DFT results

According to r²SCAN+rVV10, acetylacetone (enol) adsorbed on amorphous SiO2 with 4.1 F per nm² (0.69 intact molecules per nm²) (remark: one small patch, and a learned potential made the glass; the surface is metastable, as it has a lower form) has a surface distortion energy of 0.03 eV, an energy cost of distorting the adsorbate from its free geometry to its adsorbed geometry of 0.01 eV, an interaction energy between the deformed adsorbate and the deformed surface of -0.83 eV and a non-local van der Waals contribution to the adsorption energy of -0.50 eV.

According to r²SCAN with HSE06 band edges, an interstitial Zn atom (Znᵢ) in hexagonal La₂O₃ (P3̄m1) (growth conditions chosen to minimise the dopant's formation energy, Zn chemical potential 0 eV referenced to the element) (remark: a lower state may be missing; not checked against measurements) has a defect formation energy of the +2 charge state for E_F at the valence band edge of -2.95 eV, a defect formation energy of the +1 charge state for E_F at the valence band edge of 0.68 eV, a defect formation energy of the 0 charge state for E_F at the valence band edge of 4.13 eV, a defect formation energy of the -1 charge state for E_F at the valence band edge of 9.06 eV, a defect formation energy of the -3 charge state for E_F at the valence band edge of 18.15 eV and a defect formation energy of the -4 charge state for E_F at the valence band edge of 23.41 eV.

According to r2SCAN, the Σ25 (430)[001] symmetric tilt grain boundary in fcc Cu (remark: this method missed its lab check) has a GBE of 0.701 J/m2 and an interface excess volume per area of 0.18 Å.

According to B2GP-PLYP-D3(BJ)//ωB97X-D3(BJ), the gas-phase dissociative ionization e⁻ + Te(SiMe3)Cl → TeCl + SiMe3⁺ + 2 e⁻ (remark: not checked against measurements) has a 0 K thermochemical threshold energy of 9.05 eV.